- cubic boron nitride (100) on top of orthorhombic cesium lead bromide (010): r²SCAN+rVV10 interfacial work of separation 0.55 J/m2, minimum interfacial distance 2.13 angstrom, interface dipole potential step ΔV -0.03 eV